DFT results

TiMo6 (space group R-3m)
functional: LDA (VWN)
near-Fermi-level density of states (DOS, window half-width ≈ 0.2 eV): 0.519 states/eV per atom

LaNiP (space group I41md), on the lattice of LaNiAs
functional: r²SCAN
near-Fermi-level density of states (DOS, window half-width ≈ 0.2 eV): 0.450 states/eV per atom

ZnCuBa₂Ge₂ (space group P6̄m2, No. 187), on the lattice of Ba2CuZnSn2
functional: r²SCAN
near-Fermi-level density of states (DOS, window half-width ≈ 0.2 eV): 0.637 states/eV per atom
direction-averaged Drude plasma frequency: 2.825 eV
basal-plane Drude plasma energy ħω_p: 3.452 eV
directionally averaged resistivity–mean free path product: 35.77 10⁻¹⁶ Ω m²
bulk resistivity × MFP, basal plane: 24.08 10⁻¹⁶ Ω m²

Au₃Ru (space group Pm3̄m, No. 221)
functional: HISS+SOC
remark: doubtful
near-Fermi-level density of states (DOS, window half-width ≈ 0.2 eV): 0.914 states/eV per atom